First-principles data

Formula  Case  Theory  Si-Si bond length of the newly formed bond in the product [Å]  Bond distance of the new H-Si bond in the product state [Å]
otherwise H-passivated Si(110) surface  reaction SiH4(g) → SiH3* + H* (dissociative adsorption) at two top atoms that face each other across a trough (bare Si and bare Si), 1.25 nm² cell  r2SCAN+rVV10  2.36  1.49